Simulation summary

Compound  Space group  Case  Method  Remark  Residual resistivity [μΩ cm]  Residual resistivity per defect concentration [μΩ cm per % of sites]
cubic nickel monoaluminide  Pm-3m  random distribution of Mo on the Ni sublattice, mean over directions with stationary atoms, defect-to-lattice-site ratio 6.1:100, or 12% of the nickel positions  LDA + Kubo-Greenwood on PBEsol geometries  -  67.3  11
Cu2Al3  P-3m1  randomly placed Cu vacancies, 6.0 per 100 lattice sites, or 15% of the Cu sites, atoms at rest, averaged over directions  LDA + Kubo-Greenwood on PBEsol geometries  -  17.0  2.8
orthorhombic titanium disilicide  Fddd  random distribution of Zn on the Si sublattice, mean over directions with stationary atoms, defect-to-lattice-site ratio 6.2:100, or 9% of the silicon positions  LDA + Kubo-Greenwood on PBEsol geometries  -  37.3  6.0
tetragonal copper dialuminide  I4/mcm  random distribution of P on the Al sublattice, mean over directions with stationary atoms, defect-to-lattice-site ratio 2.9:100, or 4% of the aluminum positions  PBEsol + Kubo-Greenwood  -  10.8  3.8
cubic trinickel aluminide  Pm-3m  random distribution of Al on the Ni sublattice, defect concentration 2.9 per 100 sites overall, 4% on the Ni sublattice, FM starting configuration, frozen lattice, orientationally averaged, 1/ρ = 1/ρ_↑ + 1/ρ_↓  r2SCAN + Kubo-Greenwood on PBEsol geometries  the extrapolation to zero broadening is over 20% unsure; spin mixing could raise it; spin-orbit coupling, which is left out, would probably raise it; any ferromagnetism of this host is weak, and may not be real; this functional tends to overestimate metals' moments  19.3  6.7
Mo  Im-3m  randomly placed Pd atoms on Mo sites, 3.0 per 100 lattice sites, atoms at rest, averaged over directions  LDA + Kubo-Greenwood on PBEsol geometries  -  20.8  6.9
cubic aluminum  Fm-3m  random distribution of Ga on the Al sublattice, c = 25.0/100 per lattice site, no phonons, direction-averaged  PBEsol + Kubo-Greenwood  a cell changed shape, which a film might not allow  2.9  0.12
Ir  Fm-3m  randomly placed Ru atoms on Ir sites, 5.8 per 100 lattice sites, atoms at rest, averaged over directions  PBEsol + Kubo-Greenwood  the extrapolation to zero broadening is over 20% unsure; spin-orbit coupling, which is left out, would probably raise it  0.86  0.15
cubic copper  Fm-3m  random distribution of Co on the Cu sublattice, 12.0 for every 100 sites of the host lattice, starting from ferromagnetic order, stationary atoms, mean over transport directions, conductivities of both spins summed  LDA + Kubo-Greenwood on PBEsol geometries  spin mixing could raise it severalfold; functionals differ widely on it; from only two cells  13.2  1.1
cubic rhodium metal  Fm-3m  random distribution of Mg on the Rh sublattice, c = 2.9/100 per lattice site, no phonons, direction-averaged  LDA + Kubo-Greenwood on PBEsol geometries  -  9.4  3.3
cubic tungsten  Im-3m  random distribution of Hf on the W sublattice, c = 3.0/100 per lattice site, no phonons, direction-averaged  r2SCAN + Kubo-Greenwood on PBEsol geometries  the extrapolation to zero broadening is over 20% unsure; spin-orbit coupling, which is left out, would probably raise it  4.2  1.4
Ru  P63/mmc  randomly placed Ta atoms on Ru sites, 3.1 per 100 lattice sites, atoms at rest, averaged over directions  PBEsol + Kubo-Greenwood  -  8.3  2.7